First-principles data

| formula | symmetry | system | theory | remark | closest atom–atom distance [Å] |
|---|---|---|---|---|---|
| GeSi2N4 | #11 | - | LDA | - | 1.725 |
| Mo2W3 | #12 | - | PBEsol | - | 2.719 |
| Al2NiCo | #4 | - | PBEsol | - | 2.360 |
| SnRu2SeS2 | #7 | - | PBEsol | - | 2.255 |
| Nb2As3P | #8 | - | r2SCAN | - | 2.423 |
| HfTiO4 | P21/m | - | PBE | - | 1.757 |
| SiO2 | Cc | - | r2SCAN | - | 1.603 |
| NbTi2Zr2N5 | #12 | - | PBE | - | 2.057 |
| AgCu | C2/m | - | r2SCAN | - | 2.486 |
| GeSiO4 | #4 | - | PBE | - | 1.635 |
| MoWC2S2 | #8 | - | LDA | - | 1.412 |
| Ni3PdGeSi | #11 | - | PBE | - | 2.318 |
| monoclinic Sc2O3 | - | - | PBEsol | - | 2.027 |
| Ga2In3As5 | #8 | - | r2SCAN | - | 2.450 |
| (10-11)-oriented AlCoO3 surface | #148 | 7.9 Å slab | PBEsol | doubtful | 1.713 |
| Pd2HgCoO4 | C2/m | - | LDA | - | 1.815 |